Simulation summary

At the RPBE level, the (10-11) surface of MoP in P-6m2 (remark: on the Mo side of (10−11), nearest to Mo) shows a dissociative adsorption barrier of gas-phase NH3 (RPBE) of 0.41 eV, a RPBE activation energy for NH3* dissociation of 1.12 eV, a RPBE energy of the NH3 dissociation transition state relative to the gas-phase molecule and clean surface of 0.41 eV and a dissociative chemisorption energy of NH3 with fragments on neighbouring sites at the RPBE level of -1.29 eV.
According to RPBE, the (10-10) surface of Sc4AsTe3 in P63/mmc (remark: on (10−10), next to Sc) has a dissociative adsorption barrier of gas-phase NH3 (RPBE) of 0.46 eV, a RPBE activation energy for NH3* dissociation of 1.25 eV, a RPBE energy of the NH3 dissociation transition state relative to the gas-phase molecule and clean surface of 0.459 eV and a dissociative chemisorption energy of NH3 with fragments on neighbouring sites at the RPBE level of -0.75 eV.
According to RPBE, the (10-14) rhombohedral NbHfC2 surface in R-3m (remark: on (10−14), N next to Hf, H to C and Hf) has a dissociative adsorption barrier of gas-phase NH3 (RPBE) of 0.42 eV, a RPBE activation energy for NH3* dissociation of 0.98 eV and a RPBE energy of the NH3 dissociation transition state relative to the gas-phase molecule and clean surface of 0.415 eV.
At the RPBE level, the (110) orthorhombic MnCuLiO4 surface in Imma (remark: on (110), N next to Mn, H to Mn and O) shows a dissociative adsorption barrier of gas-phase NH3 (RPBE) of 0.08 eV, a RPBE activation energy for NH3* dissociation of 0.70 eV and a RPBE energy of the NH3 dissociation transition state relative to the gas-phase molecule and clean surface of 0.079 eV.
At the RPBE level, the (0001) hexagonal Zr4SiC2 surface in P6_3/mmc (remark: on (0001), with the saddle 0.17 eV below the gas) shows a dissociative adsorption barrier of gas-phase NH3 (RPBE) of 0.00 eV.
According to RPBE, the (131) monoclinic Sc3SiTe2 surface in C2/m (remark: on (131), N next to Sc, H to Sc and Si) has a dissociative adsorption barrier of gas-phase NH3 (RPBE) of 0.34 eV, a RPBE activation energy for NH3* dissociation of 1.10 eV, a RPBE energy of the NH3 dissociation transition state relative to the gas-phase molecule and clean surface of 0.336 eV and a dissociative chemisorption energy of NH3 with fragments on neighbouring sites at the RPBE level of -0.23 eV.
At the RPBE level, the (101) orthorhombic Bi3SrBa surface in Pnna (remark: on (101), N next to Ba and Sr, H to Bi and Sr) shows a dissociative adsorption barrier of gas-phase NH3 (RPBE) of 0.86 eV, a RPBE activation energy for NH3* dissociation of 1.45 eV and a RPBE energy of the NH3 dissociation transition state relative to the gas-phase molecule and clean surface of 0.86 eV.
According to RPBE, the (10-14) surface of PrZnGe in P63/mmc (remark: on (10−14), N next to Pr, H to Ge and Pr) has a dissociative adsorption barrier of gas-phase NH3 (RPBE) of 0.36 eV, a RPBE activation energy for NH3* dissociation of 1.04 eV, a RPBE energy of the NH3 dissociation transition state relative to the gas-phase molecule and clean surface of 0.362 eV and a dissociative chemisorption energy of NH3 with fragments on neighbouring sites at the RPBE level of -0.74 eV.
At the RPBE level, the (0001) surface of CrTa3Se6 in P6322 (remark: on (0001), next to Cr) shows a dissociative adsorption barrier of gas-phase NH3 (RPBE) of 0.76 eV, a RPBE activation energy for NH3* dissociation of 1.75 eV, a RPBE energy of the NH3 dissociation transition state relative to the gas-phase molecule and clean surface of 0.759 eV and a dissociative chemisorption energy of NH3 with fragments on neighbouring sites at the RPBE level of -0.29 eV.